DFT results

* monoclinic hafnium(IV) oxide (P21/c), O-site vacancy next to Ti incorporated on the Hf sublattice (VO–TiHf), charge -2, spin 1, on the O site with 4 Hf at a mean 2.20 Å, about C1 symmetry, nucleus: Hf with 6 O at 2.03 to 2.26 Å, 3.41 Å from the atom with the most spin: r²SCAN on HSE06 geometries (remark: hardly checked against measurements for such a metal; the isotropic part lacks core polarization) isotropic ¹⁷⁷Hf hyperfine coupling a -8.31 MHz, axial ¹⁷⁷Hf hyperfine coupling b (A∥ = a + 2b) -0.22 MHz